{"compound": "freestanding (101)-oriented Hf0.5Zr0.5O2 thin film 8 cation layers thick, cut from the ferroelectric orthorhombic Pca2_1 phase", "system": "P ∥ c, Hf/Zr layer-ordered, ε = +1.5% biaxial, 1 OH⁻ on the +P face and 1 H⁺ on the −P face per 38 Å²", "method": "r2SCAN+rVV10", "remark": "not checked against measurements", "percentage change from bulk in the separation of cation layers 7 and 8 (labelled from the positively polarised face) [%]": -11.4}
{"compound": "unsupported w-AlN(0001) film (P6_3mc, 10 cation layers)", "system": "unpassivated", "method": "r2SCAN+rVV10", "remark": "this method missed its lab check; the relaxation didn't fully converge", "percentage change from bulk in the separation of cation layers 7 and 8 (labelled from the positively polarised face) [%]": -0.6, "percentage change from bulk in the separation of cation layers 8 and 9 (labelled from the positively polarised face) [%]": -0.4, "percentage change from bulk in the separation of cation layers 9 and 10 (labelled from the positively polarised face) [%]": -0.6}